Simulation summary

non-crystalline HfO$_2$ with 6.7 surface OH groups per square nanometer, reaction aniline → aniline* (which only swaps a proton with the surface), 1.19 nm² cell, gas at 10 Pa by transition-state theory on HSE06-D3(BJ)//r²SCAN+rVV10 (remark: r2SCAN+rVV10 missed its lab check on sticking probabilities; one patch of a glass that a learned potential made; other bonds change too; the saddle may be that of another motion; the step only swaps a proton, and leaves the molecule whole; with estimated vibrations) => log10 k$_r$ (reverse reaction, k$_r$ in s⁻¹) at 250 °C 1.8
non-crystalline Al$_2$O$_3$ with 7.2 surface OH groups per square nanometer, reaction O-H* + MoCl5 → O-MoCl4* + HCl at a full inhibitor layer of acetylacetone (enol) (bound by Hacac + OH* → C5H7O2* + H2O; 3.6 per nm²), 1.11 nm² cell, gas at 10 Pa by transition-state theory on optB88-vdW//r²SCAN+rVV10 (remark: not checked against measurements; a surface atom is drawn up, over an unknown barrier; an unconfirmed saddle; one patch of a glass that a learned potential made; the slab has a lower form; with estimated vibrations) => log10 k$_r$ (reverse reaction, k$_r$ in s⁻¹) at 400 °C 2.3, log10 of the reactive sticking probability at 400 °C -13.2
clean Cu(111), reaction [CH2O3S]H* + RuO4 → [CH2O3S]ORuO2(OH)* at a full inhibitor layer of methanesulfonic acid (bound by MeSO3H → CH3SO3* + ½ H2; 5.4 per nm²), 1.48 nm² cell, gas at 10 Pa by transition-state theory on rev-vdW-DF2//r²SCAN+rVV10 (remark: not checked against measurements; an unconfirmed saddle; the reference layer relaxed to a lower form; with estimated vibrations) => log10 k$_r$ (reverse reaction, k$_r$ in s⁻¹) at 250 °C -4.1, log10 of the reactive sticking probability at 250 °C -13.0
non-crystalline SiO$_2$ with 4.1 surface OH groups per square nanometer, reaction O-H* + SiHCl3 → O-SiHCl2* + HCl, 1.45 nm² cell, gas at 10 Pa by transition-state theory on HSE06-D3(BJ)//r²SCAN+rVV10 (remark: r2SCAN+rVV10 missed its lab check on sticking probabilities; one patch of a glass that a learned potential made; the reference surface relaxed to a lower form; the slab has a lower form) => log10 k$_r$ (reverse reaction, k$_r$ in s⁻¹) at 250 °C 2.0, log10 of the reactive sticking probability at 250 °C -7.6
clean W(110), reaction HfCp(OMe)3 → C8H13HfO3* + H* (by C-H scission; HfCp(OMe)3 = (cyclopentadienyl)trimethoxohafnium) at a full inhibitor layer of acetylacetone (enol) (bound by Hacac → C5H7O2* + ½ H2; 2.7 per nm²), less one molecule per cell,, 1.48 nm² cell, gas at 10 Pa by transition-state theory on optB88-vdW//r²SCAN+rVV10 (remark: not checked against measurements; from a constrained structure, not a true saddle; other bonds change too; with estimated vibrations) => log10 k$_r$ (reverse reaction, k$_r$ in s⁻¹) at 250 °C -5.1
bare TiN(100) surface, reaction MoOF4 → MoOF3* + F* at a full inhibitor layer of butanethiol (bound by BuSH → C4H9S* + ½ H2; 5.6 per nm²), 1.78 nm² cell, gas at 10 Pa by transition-state theory on optB88-vdW//r²SCAN+rVV10 (remark: not checked against measurements; from a constrained structure, not a true saddle; other bonds change too; the inhibitors move aside, over an unknown barrier; the reference layer relaxed to a lower form; the top may be a constrained point on the way into the layer; with estimated vibrations) => log10 k$_r$ (reverse reaction, k$_r$ in s⁻¹) at 400 °C -0.9, log10 of the reactive sticking probability at 400 °C -9.8
clean Ru(0001), reaction Ru(C6H6)(chd) → C12H13Ru* + H* (by C-H scission; Ru(C6H6)(chd) = (benzene)(1,3-cyclohexadiene)ruthenium) at a full inhibitor layer of (dimethylamino)trimethylsilane (bound by SiMe3(NMe2) → SiC5H14N* + ½ H2; 1.9 per nm²), 1.57 nm² cell, gas at 10 Pa by transition-state theory on r²SCAN+rVV10 (remark: not checked against measurements; the inhibitors move aside, over an unknown barrier; with estimated vibrations) => log10 k$_r$ (reverse reaction, k$_r$ in s⁻¹) at 250 °C 6.8, log10 of the reactive sticking probability at 250 °C -0.1
clean Mo(110), reaction Mo(cht)(CO)3 → Mo(cht)(CO)2* + CO* (Mo(cht)(CO)3 = tricarbonyl(cycloheptatriene)molybdenum) at a full inhibitor layer of butanethiol (bound by BuSH → C4H9S* + ½ H2; 5.9 per nm²), less one molecule per cell,, 1.54 nm² cell, gas at 10 Pa by transition-state theory on optB88-vdW//r²SCAN+rVV10 (remark: not checked against measurements; a higher saddle may lie on the way; a spectator ligand has slipped on or left its metal; from a constrained structure, not a true saddle; other bonds change too; the inhibitors move aside, over an unknown barrier; the top may be a constrained point on the way into the layer; with estimated vibrations) => log10 k$_r$ (reverse reaction, k$_r$ in s⁻¹) at 250 °C -6.5
bare C54-phase TiSi$_2$(001), reaction Ru(tmm)(CO)3 → Ru(tmm)(CO)2* + CO* (Ru(tmm)(CO)3 = tricarbonyl(trimethylenemethane)ruthenium) at a full inhibitor layer of acetylacetone (enol) (bound by Hacac → C5H7O2* + H*; 2.6 per nm²), less one molecule per cell,, 1.57 nm² cell, gas at 10 Pa by transition-state theory on rev-vdW-DF2//r²SCAN+rVV10 (remark: not checked against measurements; from a constrained structure, not a true saddle; other bonds change too; the inhibitors move aside, over an unknown barrier; the slab has a lower form; with estimated vibrations) => log10 k$_r$ (reverse reaction, k$_r$ in s⁻¹) at 250 °C 5.8
amorphous Si$_3$N$_4$ surface with 4.3 NH$_2$ nm⁻² and 4.3 NH nm⁻², reaction N-H* + TiI4 → N-TiI3* + HI, 1.16 nm² cell, gas at 10 Pa by transition-state theory on r²SCAN+rVV10 (remark: this method missed its lab check on sticking probabilities; its edge-sharing tetrahedra may be unusually reactive; one patch of a glass that a learned potential made; other bonds change too; the adsorbed by-product has given its proton to another atom; the slab has a lower form) => log10 k$_r$ (reverse reaction, k$_r$ in s⁻¹) at 250 °C 5.0
non-crystalline Ta$_2$O$_5$ with 4.7 surface OH groups per square nanometer, reaction O-H* + Ru(EtCp)2 → O-Ru(EtCp)* + EtCpH (Ru(EtCp)2 = bis(ethylcyclopentadienyl)ruthenium) at a full inhibitor layer of aniline (bound by aniline + OH* → C6H6N* + H2O; 3.9 per nm²), less one molecule per cell,, 1.27 nm² cell, gas at 10 Pa by transition-state theory on rev-vdW-DF2//r²SCAN+rVV10 (remark: not checked against measurements; from a constrained structure, not a true saddle; one patch of a glass that a learned potential made; the slab has a lower form; with estimated vibrations) => log10 k$_r$ (reverse reaction, k$_r$ in s⁻¹) at 250 °C 12.8